First-principles data

compound, symmetry, functional, remark, bulk modulus [GPa]
LaZn3Al, I4mm, PET-OMat-S (machine-learned potential), -, 67
TaNbCN, Imm2, PBEsol, -, 322
Ta₃Mo₂, R3̄m, EAM (force field), -, 214
TaMoIrPt, Pmmm, MACE-MPA-0 (machine-learned potential), -, 293
RbKAgNbO₄, I4̄, MACE-MPA-0 (machine-learned potential), -, 37
ordered In₀.₂Ga₀.₄Al₀.₄Sb, I4̄m2, PBEsol, -, 51
VW, Cmme, PET-OMAD-S (machine-learned potential), -, 231
Ta₄Zr₂C₃, P31m, SevenNet-l3i5 (machine-learned potential), doubtful: the cell is unstable against strain in DFT, 203
ordered Mg₀.₂₅Cd₀.₅Zn₀.₂₅Te, Cm, BEEF-vdW, -, 34
Au3In2GaO6, C2/m, PBEsol, -, 146
ordered Mg₀.₂₅Hg₀.₃₇₅Zn₀.₃₇₅S, P3m1, PET-OMAD-S+D3(BJ) (machine-learned potential), -, 68
Pd₃Al, P4/mbm, EAM (force field), doubtful, 153
SrPbTi2O6, Pmm2, MACE-MPA-0 (machine-learned potential), -, 80
Y₂OsAgC, P4/mmm, PBEsol, -, 129
InGaAlN₃, P3m1, PBEsol, -, 169
ordered ZrW₀.₅Mo₁.₅, R3̄m, HSE06, -, 213
Ba₂Au₂Zn, Immm, PBEsol, -, 40
ordered Al₀.₇₅Ga₀.₂₅P₀.₅Sb₀.₅, Pm, PBEsol, -, 67
WCu₅, R32, PBEsol, -, 193
La₄InAgS₈, F4̄3m, PET-OMAD-S (machine-learned potential), -, 54
VNi, P4/mmm, PET-OMat-S (machine-learned potential), -, 193
Ti₄Si₃Pt, Cmmm, PET-MAD-S 1.6 (machine-learned potential), -, 158
TaNiAs, P6̄2m, MACE-MPA-0 (machine-learned potential), -, 199
BaAg₂Ga, R3̄m, PBEsol, -, 46